rev-vdW-DF2 run on F atom adsorbed on the Pt(111) surface (remark: this method missed its lab check on binding energies) finished: harmonic free energy of adsorption at 10 Pa (200 °C) = -2.14 eV, harmonic free energy of adsorption at 10 Pa (300 °C) = -1.94 eV, harmonic free energy of adsorption at 10 Pa (400 °C) = -1.75 eV
r²SCAN+rVV10//rev-vdW-DF2 run on the reaction CHCCCHO* → CHCCCH* + O* on Ir(100) (remark: not checked against measurements) finished: reaction energy (each species adsorbed separately) = -0.36 eV
hybrid DFT (HSE06) run on rhombohedral lanthanum aluminate [No. 167], Siᵢ migration, path: the lowest for long-range travel, charge +4 (remark: rough, as the host's stress is far from linear; depends on the cell's size; a rival form or path lies close; not checked against measurements) finished: lowest principal value of the saddle's elastic dipole less the ground state's orientation average (positive if it expands the crystal) = -9.2 eV, middle principal value of the saddle's elastic dipole less the ground state's orientation average (positive if it expands the crystal) = 6.1 eV, highest principal value of the saddle's elastic dipole less the ground state's orientation average (positive if it expands the crystal) = 25.4 eV
DFT (PBEsol) run on GaN(10-10), with one NH2 on each top Ga and one H on each top N, band of the Ga-N stretch of NH2 bonded to Ga (mixed with the antisymmetric Ga-N stretch of NH bonded to three Ga; 6 modes per cell), 1.0 nm² cell (remark: not checked against measurements; rough, from few k-points) finished: infrared intensity (per cell, summed over both in-plane directions) = 960 km/mol
collision-limit rate theory on PBE0-D3(BJ)//ωB97X-D3(BJ) run on the gas-phase protolysis Hf(NH2)2Cl2 + NH3 → Hf(NH2)3Cl + HCl (remark: the same calculation in ωB97M-V missed its lab check on rates; no saddle was found, and the real rate may be far lower) finished: log10 of an upper bound on the rate constant in cm³ molecule⁻¹ s⁻¹ (100 °C, high-pressure limit) = -23.1, log10 of an upper bound on the rate constant in cm³ molecule⁻¹ s⁻¹ (200 °C, high-pressure limit) = -20.2, log10 of an upper bound on the rate constant in cm³ molecule⁻¹ s⁻¹ (300 °C, high-pressure limit) = -18.2, log10 of an upper bound on the rate constant in cm³ molecule⁻¹ s⁻¹ (400 °C, high-pressure limit) = -16.8
DFT (r2SCAN) run on interstitial O in amorphous InGaZnO4, at a site where it rests at charge 0 as a peroxide ion, with O bonded to Ga at 1.85 Å, In at 2.28 Å, In at 2.29 Å, and O bonded to Zn at 1.96 Å, In at 2.22 Å, Fermi level at the conduction band minimum, against ½O2 (remark: a learned potential made the glass; not checked against measurements, and a related check on crystals missed; one site in one model; a lower form exists) finished: formation energy (charge -2) = -0.55 eV
PBEsol ΔSCF on r²SCAN+rVV10 geometries run on bare α-Al2O3(0001), S atom (in F3S; bonded to 3 F, and to O of the surface) of reacted SF4 (split into F3S (on O) and F (on Al)), coverage 0.73 per nm² (remark: not checked against measurements; other products may be lower; less sure, as electrons probably drifted into a level that the hole pulls down) finished: core-level S 2p3/2 binding-energy shift (relative to S bonded to 4 F in gaseous SF4) = -2.51 eV
r²SCAN+rVV10//rev-vdW-DF2 run on the reaction Mo((CH3)3CN)2(N(CH3)2)2* → Mo((CH3)3CN)2(N(CH3)2)* + N(CH3)2* on Si-terminated Mo3Si(110) (remark: the same calculation in rev-vdW-DF2 missed its lab check; the barrier may be far too high, as the path may not begin at the reactant's lowest pose) finished: activation barrier from the adsorbed reactant = 1.03 eV
hybrid DFT (HSE06) run on HfO₂ (hafnium oxide) [No. 29], Sc substituting for Hf adjacent to a H interstitial, lowest-energy configuration for each charge state (remark: not checked against measurements) finished: lowest principal value of the elastic dipole (positive if it expands the crystal) (charge 0) = -0.4 eV, middle principal value of the elastic dipole (positive if it expands the crystal) (charge 0) = 2.5 eV, highest principal value of the elastic dipole (positive if it expands the crystal) (charge 0) = 4.7 eV
HSE06 on r²SCAN+rVV10 geometries run on tetragonal (P42/nmc) Hf0.5Zr0.5O2 with Sc on 9.38% of the cation sites and P on 9.38% of the cation sites, stress-free, one quasi-random Hf13Zr13Sc3P3O64 cell (remark: the same calculation in r2SCAN+rVV10 missed its lab check; the tetragonal cell is distorted, and is tetragonal only on average) finished: energy relative to the polar Pca21 phase = -140.6 meV per formula unit
DFT (r2SCAN) run on N diffusion along the coincidence interface of Cu(111) with N-terminated TiN(111), 4:3 lattice match, 30° rotation, strains of -2.4% and -2.4% in TiN (remark: this method missed its lab check; an idealized interface) finished: activation energy including any defect formation (along [-101]) = 1.02 eV, activation energy including any defect formation (along [1-21]) = 1.02 eV, activation energy in the easiest direction minus the bulk's = -0.06 eV, activation energy in the easiest direction minus the bulk's, plus the segregation energy = -0.10 eV
DD-PBE0 on HSE06 geometries run on HfZrO₄ (HZO) [No. 7], Sc substituting for Hf adjacent to the O vacancy, polar orthorhombic phase, Hf and Zr in alternate (001) planes, charge 0, spin 1/2, on the O site with 2 Hf and 1 Zr at a mean 2.11 Å, about C1 symmetry, nucleus: O with 2 Zr at 2.05 to 2.16 Å and 1 Hf at 2.10 Å, 4.84 Å from the atom with the most spin finished: isotropic ¹⁷O hyperfine coupling a = -8.73 MHz, axial ¹⁷O hyperfine coupling b (A∥ = a + 2b) = -2.96 MHz, quadrupole coupling eQVzz/h of ¹⁷O = 1.29 MHz, net spin on the atom (in its Voronoi cell) = 0.040 electrons
DFT (r2SCAN) run on interstitial H in amorphous In-Sn oxide (In:Sn = 9:1), mean over samples, Fermi level at the conduction band minimum, against ½H2 (remark: a learned potential made the glass; the activation energy is too high, to judge by measurements on In-Ga-Zn oxides) finished: lowest formation energy plus long-range migration barrier (charge +1) = -0.46 eV
DD-r²SCAN run on cubic BAs [F-43m], Be on B's site next to C on As's site, in its lowest form at each charge (remark: not checked against measurements) finished: transition level above valence band (0/-1) = 0.13 eV, pressure coefficient of the transition level's height above the valence band (0/-1) = -4 meV/GPa, pressure coefficient of the transition level's depth below the conduction band (0/-1) = -2 meV/GPa
r²SCAN+rVV10 run on shorted metal-ferroelectric-metal structure of Pca2_1 HfO₂(111) with Ru(0001) as top and bottom electrodes, 6 cation planes thick, hcp Ru strained to fit the film, abrupt single-domain model, polarization counted from cubic fluorite, with 1/2 O added for each outermost cation at its top interface, polarized toward the top interface, at the interface that the polarization points toward (remark: not checked against measurements) finished: areal density of contacts from the film's O to the electrode's Ru = 15.6 per nm², shortest length of contacts from the film's O to the electrode's Ru = 1.95 Å, mean length of contacts from the film's O to the electrode's Ru = 2.14 Å, areal density of contacts from the film's Hf to the electrode's Ru = 29.0 per nm², shortest length of contacts from the film's Hf to the electrode's Ru = 3.00 Å, mean length of contacts from the film's Hf to the electrode's Ru = 3.52 Å
HISS run on wurtzite aluminum nitride, P substituting for Al, net spin moment: 1 μB for charge +1, 0 μB for charge 0, metastable defect configuration for charge 0 (remark: one charge is never the lowest (negative U); this method missed its lab check) finished: transition level above valence band (+1/0) = 3.97 eV, transition level below conduction band (+1/0) = 2.65 eV